Within HSE06, Ag5Al (space group P-3m1) (remark: doubtful: it includes the strain energy of another functional's geometry) is found to have a formation energy from the elements of 0.0 eV per atom.
MoReSe4 (space group Pmmn, No. 59) was studied in rVV10, where its formation energy from the elements equals -0.3 eV per atom.
ordered Hg0.5Mg0.5Se (space group I-42d, No. 122) was studied in HSE06, where its formation energy from the elements equals -0.9 eV per atom.
Within PBEsol, InAl4PSb4 (space group I-4, No. 82) is found to have a formation energy from the elements of -0.2 eV per atom.
Sn4Ge3C (space group P-43m) was studied in PBEsol, where its formation energy from the elements equals 0.4 eV per atom.
Within r2SCAN-L, Ti4Cu5Ag7 (space group P-43m) (remark: doubtful: it includes the strain energy of another functional's geometry) is found to have a formation energy from the elements of 0.2 eV per atom.
Within PBEsol, Sc2AlNbO7 (space group Cm, No. 8) is found to have a formation energy from the elements of -3.2 eV per atom.
Ta4Nb4Co (space group I4/mmm, No. 139) was studied in r2SCAN, where its formation energy from the elements equals 0.0 eV per atom.
SrMg5S6 (space group C2/m, No. 12) was studied in PBEsol, where its formation energy from the elements equals -1.6 eV per atom.
Within HSE06, MgPd3P (space group P21/m, No. 11) (remark: doubtful: it includes the strain energy of another functional's geometry) is found to have a formation energy from the elements of -0.7 eV per atom.
ZrTiPt2Si2 (space group R3m) was studied in PET-MAD-S 1.6 (machine-learned potential), where its formation energy from the elements equals -1.1 eV per atom.
Ba4SnGeO8 (space group Pm, No. 6) was studied in SevenNet-0 (machine-learned potential), where its formation energy from the elements equals -2.4 eV per atom.
V2Fe3Pt3 (space group C222) was studied in r2SCAN (remark: doubtful: it includes the strain energy of another functional's geometry), where its formation energy from the elements equals -0.4 eV per atom.
Co4Pt3Pd2Ni (space group P4/mmm) was studied in MACE-MPA-0 (machine-learned potential), where its formation energy from the elements equals 0.0 eV per atom.
Within r2SCAN, BaPd2InAl (space group P4/nmm, No. 129) is found to have a formation energy from the elements of -0.7 eV per atom.
Mg2STe (space group R3m) was studied in PET-MAD-S 1.6+D3(BJ) (machine-learned potential), where its formation energy from the elements equals -1.3 eV per atom.
Within PET-MAD-S 1.6 (machine-learned potential), LaRh4In6 (space group I-42m, No. 121) is found to have a formation energy from the elements of -0.5 eV per atom.
Ta5NbW6 (space group Immm, No. 71) was studied in HSE06 (remark: doubtful: it includes the strain energy of another functional's geometry), where its formation energy from the elements equals -0.1 eV per atom.
LaRhCuZn (space group R3m) was studied in MACE-MPA-0 (machine-learned potential), where its formation energy from the elements equals -0.5 eV per atom.
Within r2SCAN, Pt3Pd3Ge2Si (space group P-6) is found to have a formation energy from the elements of -0.6 eV per atom.
CoPt2Ge4 (space group C2/m) was studied in PBEsol, where its formation energy from the elements equals -0.4 eV per atom.
Within r2SCAN+D3(BJ)-ATM, K2SrCd2O4 (space group C2/m, No. 12) is found to have a formation energy from the elements of -1.7 eV per atom.
Within PBEsol, Hg2Zn6SeSTe6 (space group Cm, No. 8) is found to have a formation energy from the elements of -0.4 eV per atom.
Zr4TaNb4V3N4 (space group I4mm, No. 107) was studied in r2SCAN, where its formation energy from the elements equals -1.0 eV per atom.
MgHgS2 (space group Pmc21) was studied in HSE06, where its formation energy from the elements equals -0.9 eV per atom.
Within PBEsol, Sc5Ti3As8 (space group Cm, No. 8) is found to have a formation energy from the elements of -1.2 eV per atom.
ScTe4 (space group P4/mcc, No. 124) was studied in r2SCAN, where its formation energy from the elements equals -0.7 eV per atom.
Within PBEsol, Sc6PAs5 (space group C2/m, No. 12) is found to have a formation energy from the elements of -1.4 eV per atom.
Cs6TaNbPo8 (space group P-43m, No. 215) was studied in MS0, where its formation energy from the elements equals -0.5 eV per atom.
Within PET-OMat-S (machine-learned potential), Cd3Zn2Se3S2 (space group Cm, No. 8) is found to have a formation energy from the elements of -0.7 eV per atom.
Pt3AuZn4 (space group P4/mmm, No. 123) was studied in r2SCAN, where its formation energy from the elements equals -0.5 eV per atom.
Within r2SCAN+SOC, Sr6Se2TeS3 (space group Cm, No. 8) (remark: doubtful: it includes the strain energy of another functional's geometry) is found to have a formation energy from the elements of -2.3 eV per atom.